According to DFT-r2SCAN, Ti₃B₂S₂ in P-6m2 has an average volume per atom of 11.9 A^3/atom.